First-principles data

r²SCAN predicts that TlLuBeS3 in Cmcm has an energy spacing of the two uppermost valence bands of 0.44 eV.
r2SCAN+rVV10 gives Fe(C3H6O)2(SCN)2 in P-1 an elastic constant C24 of -1.0 GPa, an elastic constant C25 of -0.4 GPa, an elastic constant C26 of 1.2 GPa, an elastic constant C34 of -0.2 GPa, an elastic constant C35 of 1.9 GPa and an elastic constant C36 of -1.1 GPa.
r2SCAN+rVV10 predicts that Ca6Br5Cl7 in Amm2 has a volume of 30.0 Å^3/atom.
r²SCAN predicts that Sc3AuGa3 in Imm2 has a net magnetization of 0.08 Bohr magnetons per atom.
r²SCAN gives Sc5Mg4Zr in P4/mmm a volume dependence of the magnetic moment, ∂ln m/∂ln V of 0.97 and a bulk modulus B of 53.5 GPa.
r²SCAN gives Ba2MgH6 in P-3m1 a magnitude of C_Q(Mg) of 3.80 MHz, a position of the highest-frequency peak in the magnesium NQR spectrum of 1.14 MHz, a principal component of the electric field gradient at the hydrogen site of 0.26 ×10²¹ V/m², an asymmetry parameter of the electric field gradient at H of 0.25, a magnitude of C_Q(H) of 0.018 MHz and a position of the highest-frequency peak in the hydrogen NQR spectrum of 0.015 MHz.
r²SCAN predicts that HT-TbTiGe has a λ at the reflectance dip of 420 nm and a reflectance at the dip of 39 %.
r2SCAN+rVV10 gives Ta3Te2Se4 in P-6m2 a net magnetization of 0.26 Bohr magnetons per atom.